Computed values

transition-state theory on r2SCAN+rVV10 gives the reaction O-H* + LaCp3 → O-La(C5H5)2* + CpH (LaCp3 = tris(cyclopentadienyl)lanthanum) on amorphous HfO$_2$ with 6.7 OH/nm² (10 Pa gas pressure, 1.19 nm² cell) (remark: not checked against measurements; one patch of a glass that a learned potential made) a Arrhenius activation energy of desorption of the gaseous product (250 °C) of 0.41 eV, a log10 of the prefactor of desorption of the gaseous product in s⁻¹ (250 °C) of 16.3 and a log10 of the rate constant of desorption of the gaseous product in s⁻¹ (250 °C) of 12.4.

transition-state theory on optB88-vdW//r2SCAN+rVV10 predicts that the reaction MoO2(acac)2 → C10H13MoO6* + H* (by C-H scission; MoO2(acac)2 = bis(acetylacetonato)dioxomolybdenum) at a full inhibitor layer of butanethiol (bound by BuSH → C4H9S* + ½ H2; 6.1 per nm²) on bare W(110) (1.48 nm² cell, gas at 10 Pa) (remark: not checked against measurements; from a constrained structure, not a true saddle; the final products' energy is unknown; with estimated vibrations) has a log10 of the net rate per site in s⁻¹, ignoring competing reactions (150 °C) of -71.0, a log10 of the net rate per site in s⁻¹, ignoring competing reactions (250 °C) of -58.6 and a log10 of the net rate per site in s⁻¹, ignoring competing reactions (350 °C) of -50.1.

rev-vdW-DF2//r2SCAN+rVV10 predicts that the reaction [C3H4F3S]* + Ru(EtCp)2 → EtCp* + [C3H4F3S]Ru(EtCp) (Ru(EtCp)2 = bis(ethylcyclopentadienyl)ruthenium) at a full inhibitor layer of CF3C2H4SH (bound by CF3C2H4SH → C3H4SF3* + ½ H2; 5.6 per nm²) on clean (100) surface of TiN (1.78 nm² supercell) (remark: not checked against measurements; from a constrained structure, not a true saddle) has a transition-state energy (relative to the separated reactants) of 12.26 eV and an activation barrier (from the adsorbed state) of 12.89 eV.

transition-state theory on optB88-vdW//r2SCAN+rVV10 gives the reaction HfCp(NMe2)3 → C11H22HfN3* + H* (by C-H scission; HfCp(NMe2)3 = (cyclopentadienyl)tris(dimethylamido)hafnium) at a full inhibitor layer of 1-octanethiol (bound by OctSH → C8H17S* + ½ H2; 5.7 per nm²), less one molecule per cell, on clean (0001) surface of ruthenium (10 Pa gas pressure, 1.57 nm² cell) (remark: not checked against measurements; from a constrained structure, not a true saddle; the inhibitors move aside, over an unknown barrier; the reference layer relaxed to a lower form; with estimated vibrations) a Arrhenius activation energy of the reaction from the adsorbed state (250 °C) of 3.97 eV, a log10 of the rate constant of the reaction from the adsorbed state in s⁻¹ (250 °C) of -29.9 and a log10 of the reaction probability per collision (250 °C) of -42.3.

transition-state theory on r2SCAN+rVV10 predicts that the reaction O-[C3H9Si]* + LaCp3 → O-La(C5H5)2* + [C3H9Si]C5H5 (LaCp3 = tris(cyclopentadienyl)lanthanum) at a full inhibitor layer of (dimethylamino)trimethylsilane (bound by SiMe3(NMe2) + H* → SiC3H9* + C2H7N; 2.8 per nm²), less one molecule per cell, on amorphous SiO$_2$ with 4.1 OH/nm² (10 Pa gas pressure, 1.45 nm² cell) (remark: not checked against measurements; one patch of a glass that a learned potential made; the slab has a lower form; with estimated vibrations) has a log10 of the net rate per site in s⁻¹, ignoring competing reactions (150 °C) of -27.9, a log10 of the net rate per site in s⁻¹, ignoring competing reactions (250 °C) of -23.0 and a log10 of the net rate per site in s⁻¹, ignoring competing reactions (350 °C) of -19.7.